GGA-PBEsol run on In5N2As2Sb (R3m) finished: ΔEf = 0.15 eV atom⁻¹
HSE06+D3(BJ) run on C20H16Br4FeS8Se8 (P-1, No. 2), ε_biax = -0.8% in the (010) plane finished: maximum local spin moment = 4.000 Bohr magnetons
vdW-DF-C09 run on Zr5In (Cmmm) (remark: doubtful: it includes the strain energy of another functional's geometry) finished: ΔEf = -0.16 eV atom⁻¹
MACE-MPA-0 (machine-learned potential) run on Sr3Sc2O6 (I4/mmm, No. 139) finished: bulk modulus B0 = 101 GPa